Simulation summary

Pd on the Zn site (Pd_Zn) in zincite (zinc(II) oxide) (net spin 3 μB at charge +1 and 2 μB at charge 0) was studied in HISS (remark: such values missed their lab check), where its reorganization energy in charge state +1, from the optimized geometry of charge state 0 equals 0.85 eV, its dimensionless Huang–Rhys coupling constant S for the defect relaxing in charge state +1 from its charge 0 geometry equals 23, its ħω_eff, charge state q = +1, along the +1/0 configuration coordinate equals 32 meV, its reorganization energy in charge state 0, from the optimized geometry of charge state +1 equals 0.92 eV, its dimensionless Huang–Rhys coupling constant S for the defect relaxing in charge state 0 from its charge +1 geometry equals 25 and its ħω_eff, charge state q = 0, along the +1/0 configuration coordinate equals 32 meV.
Within DD-r²SCAN, Zn on the Si site (Zn_Si) in β-silicon nitride (space group P6_3/m, no. 176) (net spin 1 μB at charge -1 and 0 μB at charge -2) (remark: such values missed their lab check) is found to have a reorganization energy in charge state -1, from the optimized geometry of charge state -2 of 0.85 eV, a dimensionless Huang–Rhys coupling constant S for the defect relaxing in charge state -1 from its charge -2 geometry of 12, a ħω_eff, charge state q = -1, along the -1/-2 configuration coordinate of 61 meV, a reorganization energy in charge state -2, from the optimized geometry of charge state -1 of 0.97 eV, a dimensionless Huang–Rhys coupling constant S for the defect relaxing in charge state -2 from its charge -1 geometry of 12 and a ħω_eff, charge state q = -2, along the -1/-2 configuration coordinate of 71 meV.
Ni on the Hf site (Ni_Hf) in monoclinic hafnia (space group P2_1/c, no. 14) (net spin 2 μB at charge +2 and 1 μB at charge +1) was studied in HSE06 hybrid DFT (remark: the same atoms are lower as another defect; from an extrapolated curve; such values missed their lab check), where its reorganization energy in charge state +2, from the optimized geometry of charge state +1 equals 0.98 eV and its dimensionless Huang–Rhys coupling constant S for the defect relaxing in charge state +2 from its charge +1 geometry equals 29.
A native O interstitial (O_i) in IGZO (space group P2/m, no. 10) (with its cations ordered, net spin 1 μB at charge -1 and 0 μB at charge -2) was studied in r2SCAN meta-GGA (remark: one charge is never the lowest (negative U); such values missed their lab check), where its reorganization energy in charge state -1, from the optimized geometry of charge state -2 equals 0.90 eV, its dimensionless Huang–Rhys coupling constant S for the defect relaxing in charge state -1 from its charge -2 geometry equals 31, its ħω_eff, charge state q = -1, along the -1/-2 configuration coordinate equals 23 meV, its reorganization energy in charge state -2, from the optimized geometry of charge state -1 equals 1.43 eV, its dimensionless Huang–Rhys coupling constant S for the defect relaxing in charge state -2 from its charge -1 geometry equals 47 and its ħω_eff, charge state q = -2, along the -1/-2 configuration coordinate equals 27 meV.